Computed values

| compound | symmetry | system | functional | remark | result |
|---|---|---|---|---|---|
| Ba<sub>2</sub>IrO<sub>4</sub> | I4/mmm | point defect Fe<sub>Ir</sub>, 1 in 5 | PBEsol | doubtful | net spin magnetisation per cell 5.821 Bohr magnetons |
| Mg<sub>2</sub>Ac<sub>4</sub>Ni<sub>2</sub>O<sub>11</sub>N | Pm | close pair | r2SCAN | - | net spin magnetisation per cell 2 Bohr magnetons; maximum local spin moment 0.824 Bohr magnetons |
| β-NaFeO2-type zinc germanium nitride | - | point defect W<sub>Zn</sub>, 1 in 8 | PBEsol | doubtful: the moment doesn't fit the electron count, so bands are partly filled on this k-mesh | net spin magnetisation per cell 0.922 Bohr magnetons; maximum local spin moment 0.400 Bohr magnetons |
| Ti<sub>4</sub>SnTe<sub>8</sub> | R-3m | point defect V<sub>Ti</sub><sup>×</sup> (site 2 of 2), 26-atom cell | r2SCAN+D3(BJ) | doubtful | net spin magnetisation per cell 0.370 Bohr magnetons; maximum local spin moment 0.605 Bohr magnetons |
| ZnIn<sub>2</sub>S<sub>2</sub>Se<sub>2</sub> | P1 | point defect Ni<sub>Zn</sub>, 1 in 5 | PBEsol | - | net spin magnetisation per cell 2 Bohr magnetons; maximum local spin moment 1.105 Bohr magnetons |
| Sc<sub>5</sub>CoZn<sub>4</sub> | P4/mmm | point defect Al<sub>Zn</sub> (8-fold site), 1 in 16 | PBEsol | doubtful | net spin magnetisation per cell 1.304 Bohr magnetons |
| L12 CrPt<sub>3</sub> | - | point defect Sb<sub>Cr</sub>, 1 in 8 | N12 | doubtful | net spin magnetisation per cell 19.76 Bohr magnetons |
| Mg2C3 | Pnnm | Re substituting for Mg, 1 in 16 | r2SCAN | - | net spin magnetisation per cell 1 Bohr magnetons |
| Mg<sub>2</sub>C (dimagnesium carbide) | Fm-3m | point defect Co<sub>Mg</sub>, 1 in 32 | PBEsol+SOC | - | net spin magnetisation per cell 2.998 Bohr magnetons; maximum local spin moment 1.936 Bohr magnetons; maximum magnitude of the site-projected orbital moment 0.156 Bohr magnetons |
| Ba5Sb4 | P21/c | Pb substituting for Sb (7-fold site), 1 in 16 | PBEsol | doubtful: the moment doesn't fit the electron count, so bands are partly filled on this k-mesh | net spin magnetisation per cell 0.501 Bohr magnetons; maximum local spin moment 0.195 Bohr magnetons |
| BiAlF<sub>6</sub> | R-3 | point defect V<sub>Al</sub><sup>×</sup>, 32-atom cell | PBEsol | - | net spin magnetisation per cell 3 Bohr magnetons; maximum local spin moment 0.288 Bohr magnetons |
| BaP<sub>2</sub>O<sub>4</sub>H<sub>4</sub> | Ccce | point defect N<sub>O</sub>, 1 in 16 | r2SCAN+D4 | - | net spin magnetisation per cell 1 Bohr magnetons; maximum local spin moment 0.552 Bohr magnetons |
| perovskite barium tin oxide | - | point defect Gd<sub>Ba</sub>, 25% Gd | r2SCAN | doubtful | net spin magnetisation per cell 6.844 Bohr magnetons; maximum local spin moment 6.958 Bohr magnetons |
| Sr<sub>3</sub>La<sub>4</sub>O<sub>9</sub> | R3 | point defect Sr<sub>La</sub><sup>×</sup> (site 2 of 4), 32-atom cell | r2SCAN | - | net spin magnetisation per cell 1 Bohr magnetons; maximum local spin moment 0.144 Bohr magnetons |
| rhombohedral BiFeO3 | R3c | Cr substituting for Bi, 1 in 8 | PBEsol | - | net spin magnetisation per cell 3 Bohr magnetons; maximum local spin moment 3.517 Bohr magnetons |
| Rb<sub>2</sub>ZrCl<sub>4</sub>Br<sub>2</sub> | C2/m | point defect Y<sub>Zr</sub>, 1 in 4 | HSE06 | doubtful | net spin magnetisation per cell 1 Bohr magnetons |